Formula & Space group & System & Theory & Remark & Calculated VBM–CBM gap [eV] \\
\hline
Ru2Al3(101) & I4/mmm, no. 139 & thickness t = 12.0 Å & mTASK & - & 0.00 \\
Mg6InBi5 & P-1 & (010) surface, 13.1 Å film & BEEF-vdW & - & 0.00 \\
BaAgBi & P63/mmc, no. 194 & - & LAK & doubtful: so small a gap may close between the k-points & 0.05 \\
IrSiTe(010) & P21/c, no. 14 & thickness t = 12.5 Å & HSEsol & - & 0.58 \\
CdZn4SeTe4(100) & Imm2, no. 44 & thickness t = 4.3 Å & GGA-PBEsol & - & 2.28 \\
Ru2Ir3Zn(110) & P4/mmm, no. 123 & thickness t = 3.8 Å & HSEsol & - & 0.00 \\
Ti2MoMn3 & P4/mmm, no. 123 & - & WC & - & 0.00 \\
Tl4InI5(010) & Immm, no. 71 & thickness t = 3.4 Å & HSE & - & 3.23 \\
RbNbAsO5Cl(100) & P4/nmm, no. 129 & thickness t = 13.4 Å & HSE & - & 4.84 \\
PbZr3O7 & P21/m, no. 11 & - & GGA-PBEsol & - & 3.01 \\
MgLaRhGe2(100) & I-4m2, no. 119 & thickness t = 10.4 Å & HSE & - & 0.00 \\
ZrBrCl & R3m, no. 160 & - & N12-SX & - & 1.31 \\
In2CuAu3Sn3(11-20) & P3m1, no. 156 & thickness t = 9.2 Å & r2SCAN+SOC & - & 0.00 \\
Ta3VW2 & P4/mmm, no. 123 & - & SOGGA & - & 0.00 \\
CaAs2 & Pnma, no. 62 & - & HSE & - & 0.00 \\
RuSn2 & I4/mcm, no. 140 & - & HISS & - & 0.00 \\
Ta2TiSiC4 & P3m1, no. 156 & - & HSE & - & 0.00 \\
MgBiO3 & R-3 & (11-20) surface, 5.6 Å film & GGA-PBEsol & - & 1.22 \\
Fe4Pd3Ni & C2/m & (010) surface, 4.1 Å film & HSE & - & 0.00 \\
TaSiP(100) & P4/nmm, no. 129 & thickness t = 6.8 Å & r²SCAN & - & 0.00 \\
Ag5F4Br & I4/m & (100) surface, 11.7 Å film & HSE & - & 1.85 \\
BaCaZn & - & slab model of the (100) surface, around 14 Å in thickness, indices relative to the ordered structure's axes, outermost Ca exchanged for Cd & DFT-LDA & - & 0.00 \\
CsK2AsO4(100) & I-42m, no. 121 & thickness t = 9.6 Å & r2SCAN+D3(BJ) & - & 3.71 \\
Ba2TaN3(001) & C2/c, no. 15 & thickness t = 13.2 Å & HSE12s & - & 2.84 \\
Sr2ScNbO6 & P21/c, no. 14 & - & GGA-PBEsol & - & 3.10 \\
Ti4Cu3Ag3 & Amm2, no. 38 & - & r2SCAN+D3(BJ)-ATM & not the ground state & 0.00 \\
ScAgCuIn & F-43m & (110) surface, 6.9 Å film & GGA-PBEsol & - & 0.00 \\
CaMg3O8 & R-3, no. 148 & - & HSE & - & 5.60 \\
Sn4TeS7 & P3m1 & sheet, 2 layers & HSE06+D3 & - & 1.33 \\
RuPt2 & I4/mmm & (001) surface, 5.8 Å film & PBEsol+DMFT & - & 0.00 \\
Ga6As5Sb & Cm & - & PBE0 & - & 1.41 \\
L12 TaCo3(311) & - & thickness t = 5.4 Å & r²SCAN & - & 0.00 \\